First-principles data

Y6Si2C [P21/c, monoclinic] was studied in DFT-r2SCAN, where its states at the Fermi level equals 0.61 per eV per atom.